DFT results

According to revTPSS, the (110) face of NaAlSe2 in I-42d, no. 122 (7.0 Å film) has an ionization potential of 5.5 eV.
According to r2SCAN, a (100) surface slab of Li5CuO4 (about 10 Å thick (on the ordered crystal's own axes), with Na for the outermost Li) has an ionization potential of 2.3 eV.
At the AM05 level, the (101) surface of LaZnPO in P4/nmm (10.9 Å film) shows an ionization potential of 2.7 eV.
According to HSE06, the (0001) face of Li2NiO2 in P-3m1, no. 164 (4.9 Å film) has an ionization potential of 4.0 eV.
At the HSE06 level, the (11-20) face of KTe in P63/mmc, no. 194 (8.3 Å film) shows an ionization potential of 4.3 eV.
According to PBEsol, the (10-11) face of geikielite (MgTiO3) (8.3 Å film) has an ionization potential of 6.2 eV.
At the r2SCAN level, a neutral vacant H site (Va_H) in a sheet of LaHI2 (64-atom cell) shows an ionization potential of 4.4 eV.
According to HSE06+D3, a freestanding sheet of HfPt2S3Se3 in Cm, no. 8 (1 layer) (remark: doubtful) has an ionization potential of 6.1 eV.